{"formula": "IrSiTe", "sg": "No. 14", "xc": "r2SCAN+rVV10", "energy of formation [eV/atom]": -0.5}
{"formula": "La2CdAs4", "sg": "No. 4", "xc": "r2SCAN", "energy of formation [eV/atom]": -1.1}